Calculated properties

At the TASK on r2SCAN geometries level, β-Ga2O3 (C2/m) with Br on 2.78% of the O sites (1.6×10²¹ cm⁻³) (periodic array of neutral dopants, site beside 3 Ga (1 of them tetrahedral), at the undoped r2SCAN lattice, no spin-orbit coupling) (remark: the same calculation in HSE06 missed its lab check; forms that distort the whole host were lower) shows a computed change in the band gap (undoped host with as many electrons in jellium) of -0.056 eV, a rise of the absorption edge (undoped host with as many electrons in jellium) of 1.247 eV, an optical effective mass (undoped host with as many electrons in jellium) of 0.490 m_e and a unscreened plasma energy (undoped host with as many electrons in jellium) of 2.11 eV.
At the r²SCAN level, diamond (Fd-3m) with B on 1.56% of the C sites (2.8×10²¹ cm⁻³) (periodic array of neutral dopants, at the undoped r2SCAN lattice, no spin-orbit coupling) (remark: the same calculation in HSE06 missed its lab check) shows a computed change in the band gap (undoped host with as many holes in jellium) of 0.026 eV, an optical effective mass (undoped host with as many holes in jellium) of 0.518 m_e and a unscreened plasma energy (undoped host with as many holes in jellium) of 2.71 eV.
According to r²SCAN, heavily germanium-doped InAs (F-43m, 1.1×10²¹ dopant atoms/cm³ on 6.25% of the arsenic sites) (regular array of uncharged dopant atoms, r2SCAN+rVV10-optimized cell of the undoped host, spin-orbit effects omitted) (remark: the same calculation in HSE06 missed its lab check) has a computed change in the band gap (undoped host with as many holes in jellium) of 0.021 eV, a rise of the absorption edge (undoped host with as many holes in jellium) of 0.573 eV, an optical effective mass (undoped host with as many holes in jellium) of 0.504 m_e and a unscreened plasma energy (undoped host with as many holes in jellium) of 1.74 eV.
At the TASK on r2SCAN geometries level, heavily S-doped GaN (P6₃mc) at a doping level of 6.1×10²⁰ cm⁻³ (1.39% of N replaced) (periodic charge-neutral doping, pristine r2SCAN lattice constants, SOC not included) (remark: the same calculation in HSE06 missed its lab check) shows a computed change in the band gap (undoped host with as many electrons in jellium) of -0.024 eV, a rise of the absorption edge (undoped host with as many electrons in jellium) of 1.050 eV, an optical effective mass (undoped host with as many electrons in jellium) of 0.362 m_e and a unscreened plasma energy (undoped host with as many electrons in jellium) of 1.53 eV.